{"compound": "crystalline germanium (Fd-3m) with 3.4×10²⁰ cm⁻³ of vanadium impurities occupying 0.781% of the lattice sites", "system": "non-SOC calculation, ordered array of neutral impurities, host at its undoped r2SCAN lattice constants, conduction band edge defined at L", "method": "r2SCAN", "remark": "not checked against measurements", "mean energy of the majority-spin V d level in the valence band (above the valence band edge) [eV]": -0.56, "bottom of the majority-spin V d level in the valence band (above the valence band edge) [eV]": -0.72, "top of the majority-spin V d level in the valence band (above the valence band edge) [eV]": -0.43, "filling of the majority-spin V d level in the valence band [%]": 100, "share on V of the majority-spin V d level in the valence band [%]": 59}